DFT results

diamond cubic Si (Fd-3m), B on Si's site next to interstitial Si, charge 0, spin 1/2, about Cs symmetry, nucleus: Si with 1 B at 2.02 Å and 3 Si at 2.35 to 2.38 Å, 2.02 Å from the atom with the most spin by PBEsol on HSE06 geometries (remark: this charge is never the stable one; the isotropic part lacks core polarization) -> A_iso(²⁹Si) -22.8 MHz, axial component b of the ²⁹Si hyperfine tensor (A∥ = a + 2b) -0.44 MHz
β-silicon nitride, Si self-interstitial (Si_i), charge -3, spin 1/2, about C3h symmetry, nucleus: Si with 4 N at 1.81 to 1.94 Å and 1 Si at 2.34 Å, 2.34 Å from the atom with the most spin, mean of 3 alike by DFT-HSE06 (remark: the isotropic part lacks core polarization) -> A_iso(²⁹Si) 30.9 MHz, axial component b of the ²⁹Si hyperfine tensor (A∥ = a + 2b) 1.65 MHz
4H-silicon carbide (P63mc), Ti interstitial (Ti_i), 4H polytype, charge +3, spin 1/2, about Cs symmetry, nucleus: Si with 4 C at 1.84 to 1.97 Å and 1 Ti at 2.54 Å, 2.54 Å from the atom with the most spin by r2SCAN on HSE06 geometries (remark: a mean over unlike nuclei or directions; the isotropic part lacks core polarization) -> A_iso(²⁹Si) 8.41 MHz, axial component b of the ²⁹Si hyperfine tensor (A∥ = a + 2b) 0.78 MHz
alpha-quartz silica (P3221), pair made of a substitutional B impurity at the Si site and a substitutional P impurity at the Si site (B_Si–P_Si), charge +1, spin 1/2, about C1 symmetry, nucleus: Si with 4 O at 1.59 to 1.67 Å, 1.67 Å from the atom with the most spin by PBEsol on HSE06 geometries (remark: the isotropic part lacks core polarization) -> A_iso(²⁹Si) 15.0 MHz, axial component b of the ²⁹Si hyperfine tensor (A∥ = a + 2b) -0.54 MHz
Si2N2O (Cmc21), vacancy of N, charge 0, spin 1/2, about C1 symmetry, nucleus: Si with 1 O at 1.62 Å and 3 N at 1.72 to 1.73 Å, 3.04 Å from the atom with the most spin by DFT-HSE06 (remark: a lower, rearranged state exists; the state is in doubt; the isotropic part lacks core polarization) -> A_iso(²⁹Si) -27.0 MHz, axial component b of the ²⁹Si hyperfine tensor (A∥ = a + 2b) -1.83 MHz
zincblende Si0.5Ge0.5, pair made of a substitutional C impurity at the Si site and the H interstitial (C_Si–H_i), an ordered alloy, charge 0, spin 1/2, about C3v symmetry, nucleus: Si with 4 Ge at 2.39 to 2.40 Å, 5.81 Å from the atom with the most spin, mean of 3 alike by DFT-HSE06 (remark: the isotropic part lacks core polarization) -> A_iso(²⁹Si) -27.4 MHz, axial component b of the ²⁹Si hyperfine tensor (A∥ = a + 2b) -2.77 MHz